{"compound": "diamond cubic Si", "space_group": "Fd-3m, no. 227", "system": "substitutional bismuth atom, charge 0, spin 1/2, about Td symmetry, nucleus: Bi with 4 Si at 2.63 Å, part of the defect, 2.63 Å from the atom with the most spin", "method": "DD-PBE0 on HSE06 geometries", "remark": "the cell is far too small for this state", "spin density integrated over the atom's Voronoi cell [electrons]": 0.011}
{"compound": "alpha-quartz SiO2", "space_group": "P3_221, no. 154", "system": "mercury atom occupying a silicon lattice site, charge +1, spin 3/2, about C1 symmetry, nucleus: Si with 4 O at 1.60 to 1.67 Å, 1.67 Å from the atom with the most spin", "method": "DD-PBE0 on HSE06 geometries", "remark": "a lower, rearranged state exists; the ground state is unsure", "spin density integrated over the atom's Voronoi cell [electrons]": -0.001}
{"compound": "hafnium zirconium oxide (HfZrO4)", "space_group": "Pc, no. 7", "system": "platinum atom occupying a hafnium lattice site, polar orthorhombic phase, Hf and Zr in alternate (001) planes, charge +1, spin 1/2, about C1 symmetry, nucleus: Zr with 7 O at 2.01 to 2.38 Å, 2.38 Å from the atom with the most spin", "method": "HSE06 hybrid DFT", "spin density integrated over the atom's Voronoi cell [electrons]": -0.006, "s-orbital spin population in the atom's PAW sphere [electrons]": -0.001, "d-orbital spin population in the atom's PAW sphere [electrons]": -0.004}
{"compound": "rock salt MgO", "system": "iron atom occupying a magnesium lattice site, charge 0, spin 2, about C2h symmetry, nucleus: Fe with 6 O at 2.12 to 2.15 Å, part of the defect and with the most spin", "method": "r2SCAN on HSE06 geometries", "spin density integrated over the atom's Voronoi cell [electrons]": 3.622}